First-principles data

According to LAK on r2SCAN geometries, an O atom (bonded to 2 In and 2 Zn; 2.12 Å from the defect) at an O vacancy holding one H (charge -1; as H on metal; the missing O was bonded to 3 In and 1 Zn; nearest metals In at 1.6 Å, In at 2.0 Å, Zn at 2.3 Å, In at 2.7 Å and In at 3.6 Å) in amorphous In-Zn-O with In:Zn = 1:3 (remark: such values missed their lab check; a learned potential made the glass; it may ionize in a larger cell; metals trap two of the electrons, and in HSE06 such forms are almost never as stable as charge +1; the sign means little, as η is near 1) has a C_Q (e²qQ/h) of ¹⁷O of 2.30 MHz.
According to r2SCAN+rVV10, the band of the bend of OH bonded to Ga (the higher in wavenumber of 2 such; 2 modes per cell) at the reacting site after the step O-H* + MoO2Cl2 → O-MoO2Cl* + HCl on GaAs(110) surface with each top-layer Ga capped by one OH and each top-layer As by one H (slab model with a cell area of 1.4 nm²) (remark: the product may have lower forms) has a mean harmonic wavenumber weighted by IR intensity of 940 1/cm and a harmonic wavenumber with deuterium substituted for hydrogen of 693 1/cm.
According to DFT-HSE06, the aluminum-tungsten pair (Al_Hf–W_Hf) in monoclinic hafnium dioxide (charge -2, spin 3/2, about C1 symmetry, nucleus: Hf with 7 O at 2.02 to 2.27 Å, 3.36 Å from the atom with the most spin) (remark: hardly checked against measurements for such a metal; the isotropic part lacks core polarization) has a ¹⁷⁷Hf principal hyperfine coupling constant (smallest in magnitude) of 6.82 MHz, a ¹⁷⁷Hf principal hyperfine coupling constant (middle by magnitude) of 7.40 MHz and a largest-magnitude principal value of the ¹⁷⁷Hf hyperfine tensor of 7.70 MHz.
At the ωB97X-D3(BJ) level, the gas-phase oxidative-addition pathway from Ru(CO)3 + GeH4 to RuH(GeH3)(CO)3 shows a relative entropy ΔS of the singlet TS in step 2 of 2 at 298 K and 1 bar (separated reactants as zero) of -154.9 J/(mol K) and a zero-point part of the activation enthalpy with respect to the separated reactants in step 2 of the 2-step singlet mechanism of -2.3 kJ/mol.
According to binary-encounter-Bethe (BEB) theory on Hartree-Fock orbitals with an ωB97M-V threshold, gaseous AlCl2(OtBu) (name: (tert-butoxo)dichloroaluminium) (remark: this method missed its lab check) has a peak electron-impact total ionization cross section (TICS) of 20.1 Å².
At the HSE06 ΔSCF on r2SCAN geometries level, the fluorine-vacancy pair (F_O–V_Be) in bromellite (beryllia) (charge -1, atom: F with 3 Be at 1.68 to 1.70 Å, part of the defect) (remark: such values missed their lab check, which had only other elements) shows a ΔEB(F 1s) relative to F_O (q = +1) of -1.54 eV.
According to DFT-PBEsol, the band of the Si-O stretch of OH bonded to Si (mixed with the bend of OH bonded to Si; motion of the slab's own bonds; 10 modes per cell) at the reacting site before the step O-H* + MoOCl4 → O-MoOCl3* + HCl on α-cristobalite SiO2(101) surface with 4.9 single silanol groups per nm² (slab model with a cell area of 1.6 nm²) has an average interatomic distance in the bonds that stretch of 1.642 Å.
According to DD-r2SCAN, the phosphorus-antimony pair (P_Ge–Sb_Ge) in germanium (M_tot = 1 μ_B at q = +1, M_tot = 0 μ_B at q = 0) (remark: one charge is never the lowest (negative U); it has rearranged away from the named sites; the pair isn't bound at some charges) has a ΔQ (+1/0) of 5.86 amu^½ Å and a ΔR_max between charge states +1 and 0 of 0.85 Å.
According to rev-vdW-DF2, CH2CH2CO* + O* -> CHCH2CO* + OH* on Ir (100) has a length of the breaking C-H bond in the transition state of 1.39 Å, a H-O bond length in the transition state (forming bond) of 1.23 Å, an imaginary frequency of the transition state (magnitude, rigid slab) of 1419 1/cm, a transition-state net Bader charge of the adsorbate of -1.05 e and a ZPE correction to Ea,fwd of -0.20 eV.
At the PBEsol ΔSCF on r2SCAN geometries level, an added O atom (bonded to 6 Ti at 2.06 to 2.15 Å; 2.0 Å into the electrode from the electrode's outer plane) at O on C's site (2.0 Å into the electrode from the electrode's outer plane) in a stack of Ti3AlC(001)/a-HfO2/Ti3AlC(001) stack (remark: atoms' shifts narrowly missed their lab check; one small model of the interface; the stack's own moments are left out) shows an O 1s BE (vs. EF, calibrated to one measured line) of 532.44 eV.
At the CCSD(T)//ωB97X-D3(BJ) level, the protonolysis reaction MoH3Cl(g) + H2(g) → MoH4(g) + HCl(g) (remark: the same calculation in ωB97M-V missed its lab check on activation energies; the saddle lies below the separated products; its basis overbinds saddles with such heavy atoms, so the barrier is probably too low) shows a ΔH‡(298 K) relative to separated reactants on the triplet surface of 128.9 kJ/mol.
At the RPBE-D3(0) on r2SCAN+rVV10 geometries level, one phosphorus atom on suspended defect-free monolayer 1H-WS2 (at the penetration transition state) (remark: the spin state depends on the k-mesh) shows a total magnetic moment of 1 μ_B.